formula; space group; functional; ρλ along the worst axis [×10⁻¹⁶ Ω m²]
Sc6SbSe3; P21/m; r2SCAN; 54.7